Simulation summary

Within DFT-PBEsol, L12 AgAu3 (space group Pm-3m) is found to have a V/N of 17 Å³ per atom.
Within DFT-PBEsol, a sheet of WMo3O12 (+2% uniaxial strain in its plane, at right angles to a shortest lattice vector) (remark: doubtful) is found to have an ionization energy of 8.1 eV.
CaCu5-type YCu5 (space group P6/mmm) (-1.5% equibiaxial strain in (0001), other strain components zero) was studied in DFT-r2SCAN, where its E_strain equals 6.491 meV/atom and its direction-averaged in-plane stress σip (positive for tension) equals -4.366 GPa.
GeSn2N4 (space group P21/m) (+1.8% [100]/[010] shear strain) was studied in r²SCANh, where its computed Eg^dir equals 1.700 eV.
HfSn3O8 (space group Pmmm) (+1.5% [100]/[001] shear strain) was studied in HSE06@PBE, where its computed Eg^dir equals 3.044 eV.
Within PBE+D3(BJ), AlBAsSb (space group R3m) (+0.75% (0001) biaxial strain) is found to have a computed Eg of 0.0 eV.
Within SCAN, Tl2Ba2CuO6 (space group I4/mmm) (-1.5% biaxial strain in the (100) plane) (remark: doubtful) is found to have a DOS within ~0.4 eV of EF of 0.117 states/eV per atom.
In2SeS (space group R3m) was studied in PET-OMAD-S+D3(BJ) (machine-learned potential), where its modulus of rigidity (Hill average) equals 18.58 GPa, its Hill Young's modulus EH equals 47.42 GPa, its C11 equals 74.39 GPa, its C12 equals 29.85 GPa, its C13 equals 21.94 GPa and its C33 equals 39.99 GPa.